Calculated properties

gas-phase reaction TaMe5 + H2O → TaMe4(OH) + CH4 by transition-state theory on ωB97M(2)//PBE0-D3(BJ) (remark: not checked against measurements; the barrier from the reactants' complex may be much higher) -> log10 of the pseudo-first-order rate constant in s⁻¹ at 100 Pa of co-reactant and 200 °C 0.5, log10 of the pseudo-first-order rate constant in s⁻¹ at 100 Pa of co-reactant and 300 °C 0.8, log10 of the pseudo-first-order rate constant in s⁻¹ at 100 Pa of co-reactant and 400 °C 1.0
gas-phase reaction MoOBr4 + NH3 → MoOBr3(NH2) + HBr by transition-state theory on CCSD(T)//ωB97M-V (remark: not checked against measurements; the barrier from the reactants' complex may be much higher) -> log10 of the pseudo-first-order rate constant in s⁻¹ at 100 Pa of co-reactant and 300 °C -2.6, log10 of the pseudo-first-order rate constant in s⁻¹ at 100 Pa of co-reactant and 400 °C -1.9